Computed values

Calculations on the first intermediate in the aqueous cleavage of the Si-O bond of Si(OH)2F-OSi(OH)3 (a cluster model of SiO2) by water (3 further explicit waters, in pure water, associative path; at this point: adduct) with ωB97M-V/SMD//B3LYP-D4 yield a Si-O Wiberg bond order (bond to the leaving group) of 0.67, an intrinsic atomic orbital charge on the central Si of 1.93 e and an intrinsic atomic orbital charge on the leaving O of -1.03 e.
With ωB97M-V/SMD//B3LYP-D4, we obtain for the fourth transition state in the aqueous cleavage of the Si-O bond of SiF3-OSi(OH)2F (a cluster model of SiO2) by H3PO4 (3 further explicit waters, etchant at 1 mol/L, associative path; at this point: Si-O breaks and H transfer) a Si-O Wiberg bond order (bond to the leaving group) of 0.11, an intrinsic atomic orbital charge on the central Si of 2.01 e and an intrinsic atomic orbital charge on the leaving O of -0.87 e.
Calculations on intermediate IM2 in the attack of H2SO4 on Si(OH)2F-OSi(OH)3 (a molecular model of SiO2) leading to Si–O cleavage in water (3 further explicit waters, etchant at 1 mol/L, its parts already together, associative path; at this point: adduct) with ωB97M-V/SMD//B3LYP-D4 yield a Si-O Wiberg bond order (bond to the leaving group) of 0.33, an intrinsic atomic orbital charge on the central Si of 1.94 e and an intrinsic atomic orbital charge on the leaving O of -0.85 e.
Calculations on aqueous Si(OH)3-OCH3 (before any attack on the bond shown by the dash) with ωB97M-V/SMD//B3LYP-D4 yield a Si-O Wiberg bond order (bond to the leaving group) of 0.73, an intrinsic atomic orbital charge on the central Si of 1.97 e, an intrinsic atomic orbital charge on the leaving O of -0.78 e, a HOMO energy of -10.908 eV and a LUMO energy (may be a diffuse state) of 0.678 eV.
Calculations on the fifth intermediate in the aqueous cleavage of the Si-O bond of SiF3-OSi(OH)3 (a cluster model of SiO2) by HO2⁻ (keeping its O-O bond) (3 further explicit waters, etchant at 1 mol/L, associative path; at this point: adduct) with ωB97M-V/SMD//B3LYP-D4 yield a Si-O Wiberg bond order (bond to the leaving group) of 0.36, an intrinsic atomic orbital charge on the central Si of 1.93 e and an intrinsic atomic orbital charge on the leaving O of -0.85 e.
With ωB97M-V/SMD//B3LYP-D4, we obtain for the second transition state in the aqueous cleavage of the Si-O bond of Si(OH)3-OZr(OH)3 (a cluster model of a silicate of Zr) by HF2⁻ (3 further explicit waters, etchant at 1 mol/L, associative path; at this point: H transfer) a Si-O Wiberg bond order (bond to the leaving group) of 0.66, an intrinsic atomic orbital charge on the central Si of 1.89 e and an intrinsic atomic orbital charge on the leaving O of -0.92 e.
With ωB97M-V/SMD//B3LYP-D4, we obtain for the first intermediate in the aqueous cleavage of the Si-O bond of Si(OH)3-OSiH3 (a cluster model of SiO2) by water (3 further explicit waters, in pure water, associative path; at this point: adduct) a Si-O Wiberg bond order (bond to the leaving group) of 0.62, an intrinsic atomic orbital charge on the central Si of 1.88 e and an intrinsic atomic orbital charge on the leaving O of -1.04 e.
Calculations on the first transition state for Si–O bond cleavage in SiF3-OSi(OSiH3)3 (SiO2 cluster model) by HF in water (3 further explicit waters, etchant at 1 mol/L, associative path; at this point: Si-F forms and H transfer) with ωB97M-V/SMD//B3LYP-D4 yield a Si-O Wiberg bond order (bond to the leaving group) of 0.76, an intrinsic atomic orbital charge on the central Si of 2.11 e, an intrinsic atomic orbital charge on the leaving O of -1.00 e and a Si-F Wiberg bond order (forming bond) of 0.14.
Calculations on the second transition state in the aqueous cleavage of the Si-O bond of Si(OSiH3)3-OSiH3 (a cluster model of SiO2) by acid hydrolysis with H3O⁺ (3 further explicit waters, etchant at 1 mol/L, associative path; at this point: H transfer) with ωB97M-V/SMD//B3LYP-D4 yield a Si-O Wiberg bond order (bond to the leaving group) of 0.46, an intrinsic atomic orbital charge on the central Si of 1.88 e and an intrinsic atomic orbital charge on the leaving O of -0.88 e.
Calculations on the fifth transition state in the aqueous cleavage of the Si-O bond of SiF3-OAs(OH)2 (a cluster model of arsenic-doped oxide) by OH⁻ (3 further explicit waters, etchant at 1 mol/L, associative path; at this point: Si-O breaks and H transfer) with ωB97M-V/SMD//B3LYP-D4 yield a Si-O Wiberg bond order (bond to the leaving group) of 0.38, an intrinsic atomic orbital charge on the central Si of 1.94 e and an intrinsic atomic orbital charge on the leaving O of -0.77 e.
With ωB97M-V/SMD//B3LYP-D4, we obtain for the second intermediate in the aqueous cleavage of the Si-O bond of Si(CH2SiH3)(OH)2-OSiH3 (a cluster model of a low-k film or a silane's monolayer) by H3PO4 (3 further explicit waters, etchant at 1 mol/L, associative path; at this point: adduct) a Si-O Wiberg bond order (bond to the leaving group) of 0.59, an intrinsic atomic orbital charge on the central Si of 1.77 e and an intrinsic atomic orbital charge on the leaving O of -1.02 e.
With ωB97M-V/SMD//B3LYP-D4, we obtain for the third transition state in the aqueous cleavage of the Si-O bond of Si(OH)2F-OSiH3 (a cluster model of SiO2) by HF with acetic acid (3 further explicit waters, etchant at 1 mol/L, its parts already together, associative path; at this point: Si-O breaks) a Si-O Wiberg bond order (bond to the leaving group) of 0.23, an intrinsic atomic orbital charge on the central Si of 1.99 e and an intrinsic atomic orbital charge on the leaving O of -0.86 e.
Calculations on the second intermediate in the aqueous cleavage of the Si-O bond of SiF3-OSiF3 (a cluster model of SiO2) by acid hydrolysis with H3O⁺ (3 further explicit waters, etchant at 1 mol/L, associative path; at this point: adduct) with ωB97M-V/SMD//B3LYP-D4 yield a Si-O Wiberg bond order (bond to the leaving group) of 0.62, an intrinsic atomic orbital charge on the central Si of 2.04 e and an intrinsic atomic orbital charge on the leaving O of -1.02 e.
Calculations on the second transition state in the aqueous cleavage of the Si-O bond of Si(CH3)2(OH)-OH (a cluster model of a low-k organosilicate) by HF2⁻ (3 further explicit waters, etchant at 1 mol/L, associative path; at this point: Si-O breaks) with ωB97M-V/SMD//B3LYP-D4 yield a Si-O Wiberg bond order (bond to the leaving group) of 0.20, an intrinsic atomic orbital charge on the central Si of 1.74 e and an intrinsic atomic orbital charge on the leaving O of -0.78 e.
Calculations on the second transition state in the aqueous cleavage of the Si-O bond of Si(OH)3-OB(OH)3⁻ (a cluster model of borosilicate glass) by water (helped by H3PO4) (3 further explicit waters, etchant at 1 mol/L, associative path; at this point: 2 H transfers) with ωB97M-V/SMD//B3LYP-D4 yield a Si-O Wiberg bond order (bond to the leaving group) of 0.35, an intrinsic atomic orbital charge on the central Si of 1.87 e and an intrinsic atomic orbital charge on the leaving O of -0.74 e.
Calculations on the first transition state in the aqueous cleavage of the Si-O bond of Si(OH)3-OH by HO2⁻ (keeping its O-O bond) (3 further explicit waters, etchant at 1 mol/L, associative path; at this point: Si-O forms) with ωB97M-V/SMD//B3LYP-D4 yield a Si-O Wiberg bond order (bond to the leaving group) of 0.74, an intrinsic atomic orbital charge on the central Si of 1.89 e, an intrinsic atomic orbital charge on the leaving O of -0.94 e and a Si-O Wiberg bond order (forming bond) of 0.22.
With ωB97M-V/SMD//B3LYP-D4, we obtain for the first activated complex in the rupture of the Si-O bond of the SiO2 model cluster Si(OSiH3)2F-OSiH3 by the F⁻ anion in aqueous medium (3 further explicit waters, etchant at 1 mol/L, associative path; at this point: Si-F forms) a Si-O Wiberg bond order (bond to the leaving group) of 0.74, an intrinsic atomic orbital charge on the central Si of 1.97 e, an intrinsic atomic orbital charge on the leaving O of -1.01 e and a Si-F Wiberg bond order (forming bond) of 0.14.
Calculations on the first intermediate in the aqueous cleavage of the Si-O bond of SiF-O at a corner of the cube Si8O12, whose other corners bear H (a cluster model of SiO2) by water (3 further explicit waters, in pure water, associative path; at this point: adduct) with ωB97M-V/SMD//B3LYP-D4 yield a Si-O Wiberg bond order (bond to the leaving group) of 0.68, an intrinsic atomic orbital charge on the central Si of 1.90 e and an intrinsic atomic orbital charge on the leaving O of -1.00 e.
With ωB97M-V/SMD//B3LYP-D4, we obtain for the second intermediate in the aqueous cleavage of the Si-O bond of Si(OH)3-OH by HF2⁻ with NH4⁺ (3 further explicit waters, etchant at 1 mol/L, its parts already together, associative path; at this point: adduct) a Si-O Wiberg bond order (bond to the leaving group) of 0.39, an intrinsic atomic orbital charge on the central Si of 1.92 e, an intrinsic atomic orbital charge on the leaving O of -0.73 e and a Si-F Wiberg bond order (new bond) of 0.51.
Calculations on the second intermediate in the aqueous cleavage of the Si-O bond of Si(OSiH3)3-OH (a cluster model of SiO2) by HF with H3O⁺ (3 further explicit waters, etchant at 1 mol/L, its parts already together, associative path; at this point: adduct) with ωB97M-V/SMD//B3LYP-D4 yield a Si-O Wiberg bond order (bond to the leaving group) of 0.42, an intrinsic atomic orbital charge on the central Si of 1.91 e, an intrinsic atomic orbital charge on the leaving O of -0.70 e and a Si-F Wiberg bond order (new bond) of 0.48.
Calculations on the fourth transition state in the aqueous cleavage of the Si-O bond of Si(OH)3-OSn(OH)3 (a cluster model of a silicate of Sn) by water (helped by H3PO4) (3 further explicit waters, etchant at 1 mol/L, associative path; at this point: Si-O breaks) with ωB97M-V/SMD//B3LYP-D4 yield a Si-O Wiberg bond order (bond to the leaving group) of 0.23, an intrinsic atomic orbital charge on the central Si of 1.90 e and an intrinsic atomic orbital charge on the leaving O of -0.86 e.
Calculations on the first intermediate in the aqueous cleavage of the Si-O bond of Si(OSiH3)2F-OSiH3 (a cluster model of SiO2) by water (helped by NH3) (3 further explicit waters, etchant at 1 mol/L, associative path; at this point: adduct) with ωB97M-V/SMD//B3LYP-D4 yield a Si-O Wiberg bond order (bond to the leaving group) of 0.53, an intrinsic atomic orbital charge on the central Si of 1.88 e and an intrinsic atomic orbital charge on the leaving O of -1.02 e.
Calculations on the first transition state in the aqueous cleavage of the Si-O bond of SiH(OH)2-OSiH3 (a cluster model of hydrogen silsesquioxane) by HF with H3O⁺ (3 further explicit waters, etchant at 1 mol/L, its parts already together, associative path; at this point: Si-F forms and H transfer) with ωB97M-V/SMD//B3LYP-D4 yield a Si-O Wiberg bond order (bond to the leaving group) of 0.66, an intrinsic atomic orbital charge on the central Si of 1.67 e, an intrinsic atomic orbital charge on the leaving O of -1.03 e and a Si-F Wiberg bond order (forming bond) of 0.20.
Calculations on transition state 1 of the Si(OSiH3)2Cl-OSiH3 + HF2⁻ reaction in water (Si–O scission, cluster model of SiO2) (3 further explicit waters, etchant at 1 mol/L, associative path; at this point: Si-F forms) with ωB97M-V/SMD//B3LYP-D4 yield a Si-O Wiberg bond order (bond to the leaving group) of 0.73, an intrinsic atomic orbital charge on the central Si of 1.77 e, an intrinsic atomic orbital charge on the leaving O of -1.01 e and a Si-F Wiberg bond order (forming bond) of 0.14.
With ωB97M-V/SMD//B3LYP-D4, we obtain for the first transition state in the aqueous cleavage of the Si-O bond of SiH3-OSiH3 (a cluster model of hydrogen silsesquioxane) by HF (3 further explicit waters, etchant at 1 mol/L, associative path; at this point: Si-F forms and 2 H transfers) a Si-O Wiberg bond order (bond to the leaving group) of 0.51, an intrinsic atomic orbital charge on the central Si of 1.02 e, an intrinsic atomic orbital charge on the leaving O of -1.03 e and a Si-F Wiberg bond order (forming bond) of 0.34.
Calculations on the first transition state in the aqueous cleavage of the Si-O bond of Si(OH)F2-OSi(OH)3 (a cluster model of SiO2) by HF2⁻ with NH4⁺ (3 further explicit waters, etchant at 1 mol/L, its parts already together, associative path; at this point: Si-F forms) with ωB97M-V/SMD//B3LYP-D4 yield a Si-O Wiberg bond order (bond to the leaving group) of 0.75, an intrinsic atomic orbital charge on the central Si of 2.02 e, an intrinsic atomic orbital charge on the leaving O of -1.02 e and a Si-F Wiberg bond order (forming bond) of 0.20.
With ωB97M-V/SMD//B3LYP-D4, we obtain for the first intermediate in the aqueous cleavage of the Si-O bond of Si(CH2Cl)(OH)2-OSiH3 (a cluster model of a low-k film or a silane's monolayer) by water (3 further explicit waters, in pure water, associative path; at this point: adduct) a Si-O Wiberg bond order (bond to the leaving group) of 0.53, an intrinsic atomic orbital charge on the central Si of 1.77 e and an intrinsic atomic orbital charge on the leaving O of -1.04 e.
With ωB97M-V/SMD//B3LYP-D4, we obtain for the first transition state in the aqueous cleavage of the Si-O bond of Si(OH)3-OH by HF with HCl (3 further explicit waters, etchant at 1 mol/L, its parts already together, associative path; at this point: Si-F forms and H transfer) a Si-O Wiberg bond order (bond to the leaving group) of 0.66, an intrinsic atomic orbital charge on the central Si of 1.91 e, an intrinsic atomic orbital charge on the leaving O of -0.86 e and a Si-F Wiberg bond order (forming bond) of 0.25.
With ωB97M-V/SMD//B3LYP-D4, we obtain for the first intermediate in the aqueous cleavage of the Si-O bond of Si(OSiH3)F2-OSiH3 (a cluster model of SiO2) by water (helped by H2SO4) (3 further explicit waters, etchant at 1 mol/L, its parts already together, associative path; at this point: adduct) a Si-O Wiberg bond order (bond to the leaving group) of 0.67, an intrinsic atomic orbital charge on the central Si of 1.98 e and an intrinsic atomic orbital charge on the leaving O of -1.00 e.
With ωB97M-V/SMD//B3LYP-D4, we obtain for the intermediate in the aqueous cleavage of the Si-O bond of Si(OH)3-OSO2OH (a cluster model of SiO2 in sulfuric acid) by acid hydrolysis with H3O⁺ (3 further explicit waters, etchant at 1 mol/L, associative path; at this point: adduct) a Si-O Wiberg bond order (bond to the leaving group) of 0.56, an intrinsic atomic orbital charge on the central Si of 1.91 e and an intrinsic atomic orbital charge on the leaving O of -0.95 e.
With ωB97M-V/SMD//B3LYP-D4, we obtain for the second transition state in the aqueous cleavage of the Si-O bond of Si(OSiH3)2F-OSiH3 (a cluster model of SiO2) by H2O2 (keeping its O-O bond) (3 further explicit waters, etchant at 1 mol/L, associative path; at this point: H transfer) a Si-O Wiberg bond order (bond to the leaving group) of 0.44, an intrinsic atomic orbital charge on the central Si of 1.90 e and an intrinsic atomic orbital charge on the leaving O of -0.89 e.
Calculations on the second intermediate in the aqueous cleavage of the Si-O bond of SiF3-OSi(OSiH3)3 (a cluster model of SiO2) by HF with H3O⁺ (3 further explicit waters, etchant at 1 mol/L, its parts already together, associative path; at this point: adduct) with ωB97M-V/SMD//B3LYP-D4 yield a Si-O Wiberg bond order (bond to the leaving group) of 0.51, an intrinsic atomic orbital charge on the central Si of 1.99 e and an intrinsic atomic orbital charge on the leaving O of -0.97 e.